First-principles data

When orthorhombic BaLaLiS3 in Pnma, No. 62 is calculated with r²SCAN, the electron density of states mass is 0.83 m_e, the effective density of conduction states at 300 K is 1.9e+19 per cm³, the distance to the next conduction band is 0.38 eV, the hole mass is 1.4 m_e, the hole density of states mass is 1.6 m_e and the effective density of valence states at 300 K is 4.9e+19 per cm³.
When monoclinic Ce2Na3Se6Ti in C2/m, No. 12 is calculated with r2SCAN+rVV10, the electron density of states mass is 1.5 m_e, the effective density of conduction states at 300 K is 4.7e+19 per cm³, the distance to the next conduction band of its spin is 0.08 eV, the distance to the conduction bottom of the other spin is 0.44 eV, the hole mass is 50 m_e and the hole density of states mass is 14 m_e.
We ran r²SCAN on GdCdTiSbO7 in Imma and found that its electron density of states mass is 1.9 m_e, its effective density of conduction states at 300 K is 6.6e+19 per cm³, its distance to the next conduction band of its spin is 0.23 eV, its hole mass is 3.3 m_e, its hole density of states mass is 4.8 m_e and its effective density of valence states at 300 K is 2.6e+20 per cm³.
We ran r²SCAN on TlCaHfF7 in Cmcm and found that its electron density of states mass is 1.8 m_e, its effective density of conduction states at 300 K is 6.1e+19 per cm³, its distance to the next conduction band is 0.67 eV, its hole mass is 6.6 m_e, its hole density of states mass is 8.0 m_e and its effective density of valence states at 300 K is 5.7e+20 per cm³.
We ran r2SCAN+U on RbCr(CO3)2 in R-3 and found that its electron density of states mass is 7.2 m_e, its effective density of conduction states at 300 K is 4.9e+20 per cm³, its distance to the next conduction band of its spin is 0.35 eV, its distance to the conduction bottom of the other spin is 0.71 eV, its hole mass is 6.4 m_e and its hole density of states mass is 14 m_e.
We ran r²SCAN on NaLiZnH4 in Cmcm and found that its electron density of states mass is 0.91 m_e, its effective density of conduction states at 300 K is 2.2e+19 per cm³, its distance to the next conduction band is 0.19 eV, its hole mass is 1.4 m_e, its hole density of states mass is 1.8 m_e and its effective density of valence states at 300 K is 6.1e+19 per cm³.
When LiGdSe2 in I41/amd is calculated with r²SCAN, the electron density of states mass is 1.9 m_e, the effective density of conduction states at 300 K is 6.4e+19 per cm³, the distance to the next conduction band of its spin is 0.00 eV, the hole mass is 0.90 m_e, the hole density of states mass is 1.2 m_e and the effective density of valence states at 300 K is 3.4e+19 per cm³.
We ran r2SCAN+U+rVV10 on triclinic Cl8H2TlW in P-1, No. 2 and found that its electron density of states mass is 1.6 m_e, its effective density of conduction states at 300 K is 5.1e+19 per cm³, its distance to the next conduction band of its spin is 0.17 eV, its distance to the conduction bottom of the other spin is 0.56 eV, its hole mass is 3.0 m_e and its hole density of states mass is 2.3 m_e.
We ran r2SCAN+rVV10 on Na3Mg2UTe6 in C2/m and found that its electron density of states mass is 6.6 m_e, its effective density of conduction states at 300 K is 4.2e+20 per cm³, its distance to the next conduction band of its spin is 0.00 eV, its hole mass is 0.95 m_e, its hole density of states mass is 2.0 m_e and its effective density of valence states at 300 K is 7.3e+19 per cm³.
We ran r²SCAN on tetragonal O4PtV in I4_1md, No. 109 and found that its electron density of states mass is 5.9 m_e, its effective density of conduction states at 300 K is 3.6e+20 per cm³, its distance to the next conduction band of its spin is 0.14 eV, its hole mass is 3.0 m_e, its hole density of states mass is 6.7 m_e and its effective density of valence states at 300 K is 4.4e+20 per cm³.
When B20 osmium monosilicide is calculated with r²SCAN, the electron density of states mass is 11 m_e, the effective density of conduction states at 300 K is 8.6e+20 per cm³, the distance to the next conduction band is 0.00 eV, the hole mass is 1.0 m_e, the hole density of states mass is 3.4 m_e and the effective density of valence states at 300 K is 1.6e+20 per cm³.
We ran r²SCAN on tetragonal magnesium tin nitride (MgSnN2) in I-42d, No. 122 and found that its electron density of states mass is 0.17 m_e, its effective density of conduction states at 300 K is 1.8e+18 per cm³, its distance to the next conduction band is 2.06 eV, its hole mass is 1.4 m_e, its hole density of states mass is 4.4 m_e and its effective density of valence states at 300 K is 2.3e+20 per cm³.